[DFT (PBEsol)] Co2PdNi3As3 (Amm2, #38): volume = 12.3 Å³ per atom
[MACE-MPA-0+D3(BJ) (machine-learned potential)] BaCaBiAsO6 (R3, #146): volume = 14.1 Å³ per atom
[r2SCAN meta-GGA] CdGdPtGe2 (I-4m2, #119): volume = 19.6 Å³ per atom
[HSEsol] La6Sb2Se3S (C2, #5): volume = 29.1 Å³ per atom
[HSE06 hybrid DFT] VPd3Cu2 (P4/mmm, #123): volume = 13.6 Å³ per atom
[DFT-LDA] KLaSe2 (P63/mmc): volume = 30.3 Å³ per atom
[PET-MAD-S 1.6 (machine-learned potential)] ordered Ba0.25Ca0.75Ge2 (R32, #155), -1.5% strain applied along the [0001] axis: volume = 24.7 Å³ per atom
[DFT-LDA] RbO (Immm, #71): volume = 20.3 Å³ per atom